DFT results

Q: What does vdW-DF3-opt2 give for BeZnS2 in No. 156?
A: The potential well depth ΔE of the polar state is 265.0 meV per atom and the ferroelectric switching barrier is 265.0 meV per atom.

Task: estimate the r²SCAN+rVV10 result for Mg(OH)2·H2O in P1.
Answer: potential well depth ΔE of the polar state 140.1 meV per atom and ferroelectric switching barrier 140.1 meV per atom

Q: What does r²SCAN, an upper bound give for KHF2 in No. 36?
A: The potential well depth ΔE of the polar state is 8.1 meV per atom and the ferroelectric switching barrier is 59.7 meV per atom.

Task: estimate the r²SCAN+rVV10 result for MnNiS2 in No. 160.
Answer: potential well depth ΔE of the polar state -110.1 meV per atom and ferroelectric switching barrier 23.8 meV per atom

Q: What does r²SCAN, an upper bound give for WTaTlO6 in No. 46?
A: The potential well depth ΔE of the polar state is 19.4 meV per atom and the ferroelectric switching barrier is 19.4 meV per atom.